Formula	Symmetry	System	Theory	Remark	Theoretical Eg^dir [eV]
In4AlAs4Sb	R3m, #160	shear strain of +2.25% between the [1-100] and [11-20] directions	evGW0@r2SCAN	doubtful: the result may have an error that comes from the set-up or the analysis	0.569